α-Ga₂O₃:Ge (R-3c) with 1.56% of Ga replaced by Ge (6.5 × 10^20 cm^-3), periodic array of neutral dopants, at the undoped r2SCAN lattice, site symmetry 3 by r2SCAN (remark: not checked against measurements) => mean nearest-neighbor distance of Ge 1.926 Å, shortest nearest-neighbor distance of Ge 1.868 Å, longest nearest-neighbor distance of Ge 1.983 Å, displacement of Ge from the lattice site 0.07 Å, mean nearest-neighbor distance of the replaced atom in the undoped host 1.999 Å